Compound; Symmetry; Theory; Result
Ca4Ir7As6; Im-3m; r2SCAN; "elastic constant (C11) 223 GPa; elastic constant (C12) 107 GPa; elastic constant (C44) 92.5 GPa"
Ti5BaO11; P2_1/c; r2SCAN; "elastic constant (C11) 245 GPa; elastic constant (C12) 106 GPa; elastic constant (C13) 79.7 GPa; elastic constant (C22) 234 GPa; elastic constant (C23) 69.7 GPa; elastic constant (C33) 273 GPa"
Ga3RuCa3; C2/m; r2SCAN; "elastic constant (C44) 30.6 GPa; elastic constant (C55) 23.3 GPa; elastic constant (C66) 32.7 GPa; elastic constant (C15) -3.6 GPa; elastic constant (C25) 2.5 GPa; elastic constant (C35) -3.4 GPa"
MgMn2SnO6; R3; r2SCAN+U; "elastic constant (C11) 307 GPa; elastic constant (C12) 140 GPa; elastic constant (C13) 103 GPa; elastic constant (C33) 245 GPa; elastic constant (C44) 69.7 GPa; elastic constant (C14) 10.2 GPa"
C20H22Mo2N2O8; P-1; r2SCAN+rVV10; "elastic constant (C11) 18.6 GPa; elastic constant (C12) 12.5 GPa; elastic constant (C13) 10.3 GPa; elastic constant (C22) 25.3 GPa; elastic constant (C23) 9.3 GPa; elastic constant (C33) 21.6 GPa"
Sn2PaRb3S6; C2/m; r2SCAN+rVV10; elastic constant (C46) 12.3 GPa
FeLaC; Fmmm; r2SCAN+rVV10; "elastic constant (C44) 4.4 GPa; elastic constant (C55) 3.7 GPa; elastic constant (C66) 59.8 GPa"
CrSbS3; P2_1/m; r2SCAN+rVV10; "elastic constant (C11) 99.9 GPa; elastic constant (C12) 31.6 GPa; elastic constant (C13) 17.5 GPa; elastic constant (C22) 121 GPa; elastic constant (C23) 18.0 GPa; elastic constant (C33) 40.5 GPa"
InPt4Eu; F-43m; r2SCAN; "elastic constant (C11) 217 GPa; elastic constant (C12) 131 GPa; elastic constant (C44) 66.6 GPa"
ErSi2; I4_1/amd; r2SCAN; "elastic constant (C11) 143 GPa; elastic constant (C12) 84.5 GPa; elastic constant (C13) 72.6 GPa; elastic constant (C33) 121 GPa; elastic constant (C44) 23.4 GPa; elastic constant (C66) 75.2 GPa"
GaPt2CaSi; P4/nmm; r2SCAN; "elastic constant (C11) 157 GPa; elastic constant (C12) 88.2 GPa; elastic constant (C13) 123 GPa; elastic constant (C33) 184 GPa; elastic constant (C44) 47.1 GPa; elastic constant (C66) 1.6 GPa"
In2Mg7; P-31m; r2SCAN; "elastic constant (C11) 64.9 GPa; elastic constant (C12) 32.0 GPa; elastic constant (C13) 28.1 GPa; elastic constant (C33) 77.9 GPa; elastic constant (C44) 22.2 GPa; elastic constant (C15) 4.2 GPa"
C12H13CdCl2N5; P-1; r2SCAN+rVV10; "elastic constant (C24) -2.6 GPa; elastic constant (C25) -0.2 GPa; elastic constant (C26) -6.1 GPa; elastic constant (C34) -5.7 GPa; elastic constant (C35) 1.8 GPa; elastic constant (C36) 0.5 GPa"
HfCoZn2; Pmmn; r2SCAN; "elastic constant (C44) 21.7 GPa; elastic constant (C55) 59.9 GPa; elastic constant (C66) 70.1 GPa"
TiTeSe4; C2/m; r2SCAN+rVV10; elastic constant (C46) -4.2 GPa
NbZr3O; Pm-3m; r2SCAN; "elastic constant (C11) 209 GPa; elastic constant (C12) 120 GPa; elastic constant (C44) 83.4 GPa"
rutile MoO2; -; r2SCAN+U; "elastic constant (C11) 295 GPa; elastic constant (C12) 221 GPa; elastic constant (C13) 180 GPa; elastic constant (C33) 481 GPa; elastic constant (C44) 96.9 GPa; elastic constant (C66) 226 GPa"
C21H18O7; P1; r2SCAN+rVV10; "elastic constant (C11) 15.6 GPa; elastic constant (C12) 7.4 GPa; elastic constant (C13) 7.8 GPa; elastic constant (C22) 18.8 GPa; elastic constant (C23) 10.0 GPa; elastic constant (C33) 35.4 GPa"
CuP4O11; P-1; r2SCAN; "elastic constant (C24) -3.7 GPa; elastic constant (C25) -2.0 GPa; elastic constant (C26) -0.3 GPa; elastic constant (C34) -15.2 GPa; elastic constant (C35) -5.4 GPa; elastic constant (C36) 6.5 GPa"
Al2YLa6; C2/m; r2SCAN; "elastic constant (C11) 57.1 GPa; elastic constant (C12) 25.6 GPa; elastic constant (C13) 22.2 GPa; elastic constant (C22) 56.8 GPa; elastic constant (C23) 18.4 GPa; elastic constant (C33) 50.4 GPa"
GaPd3Y2Si4; P-4m2; r2SCAN; "elastic constant (C11) 183 GPa; elastic constant (C12) 74.5 GPa; elastic constant (C13) 128 GPa; elastic constant (C33) 162 GPa; elastic constant (C44) 48.8 GPa; elastic constant (C66) 51.5 GPa"
MoHfP; P-62m; r2SCAN; "elastic constant (C11) 377 GPa; elastic constant (C12) 148 GPa; elastic constant (C13) 131 GPa; elastic constant (C33) 369 GPa; elastic constant (C44) 146 GPa"
CrFe3Ca4O10; P2_1/c; r2SCAN+U; "elastic constant (C11) 234 GPa; elastic constant (C12) 98.7 GPa; elastic constant (C13) 111 GPa; elastic constant (C22) 211 GPa; elastic constant (C23) 93.4 GPa; elastic constant (C33) 217 GPa"
NiCuF4; Pc; r2SCAN+U; elastic constant (C46) 8.7 GPa